Computed values

r²SCAN gives the Pd monovacancy on the Si termination of MnP-type PdSi(100) (ideal bulk termination) (remark: not checked against measurements; its lowest form is Si vacancy plus Si on Pd's site; another, rearranged cut of this plane is lower; this ideal face wouldn't be stable in equilibrium) a Vineyard pre-exponential factor of the jump rate across [010] of 31 THz and a size of the imaginary frequency along the reaction coordinate at the transition state, jump across [010] of 1.3 THz.